When Sr₆PbFe₄O₁₀Cl₆ (P4/mmm) is calculated with r2SCAN+U, the shear modulus is 25 GPa and the Young's modulus is 65 GPa. When InZrSe₂S (P3̄m1) is calculated with r2SCAN+D3, the shear modulus is 21 GPa and the Young's modulus is 52 GPa. We ran r2SCAN+rVV10 on MgBe₂Te₃ (Cc) and found that its shear modulus is 27 GPa and its Young's modulus is 69 GPa. When WSiC₂ (P6₃mc) is calculated with DFT-r2SCAN, the shear modulus is 180 GPa and the Young's modulus is 448 GPa. We ran r2SCAN+U on V₂O₅ (P2₁2₁2₁) and found that its shear modulus is 33 GPa and its Young's modulus is 75 GPa. We ran DFT-r2SCAN on Co₄Cr₂O₉ (P3̄c1) and found that its shear modulus is 146 GPa and its Young's modulus is 367 GPa. We ran r2SCAN+rVV10 on B₄O₃N₂ (C2/c) and found that its shear modulus is 66 GPa and its Young's modulus is 160 GPa. When AgGa3 (Pmm2) is calculated with r2SCAN+rVV10, the shear modulus is 22 GPa and the Young's modulus is 59 GPa. We ran DFT-r2SCAN on AlCrP₂O₂N₄ (Pmc2₁) and found that its shear modulus is 169 GPa and its Young's modulus is 412 GPa. When KAu2Tl (Pmma) is calculated with DFT-r2SCAN, the shear modulus is 10 GPa and the Young's modulus is 27 GPa. We ran r2SCAN+rVV10 on CsKS (F4̄3m) and found that its shear modulus is 4 GPa and its Young's modulus is 10 GPa. We ran DFT-r2SCAN on ScTaB₄ (Pbam) and found that its shear modulus is 177 GPa and its Young's modulus is 420 GPa. When V₁₃O₁₆ (I4̄3m) is calculated with DFT-r2SCAN, the shear modulus is 78 GPa and the Young's modulus is 205 GPa. When DyMg2Rh3 (P-3m1) is calculated with DFT-r2SCAN, the shear modulus is 54.4 GPa and the Young's modulus is 142 GPa. When Si₆O₉N₂ (R3̄c) is calculated with r2SCAN+rVV10, the shear modulus is 59 GPa and the Young's modulus is 136 GPa. We ran DFT-r2SCAN on SrIr2P2 (P3221) and found that its shear modulus is 59 GPa and its Young's modulus is 155 GPa.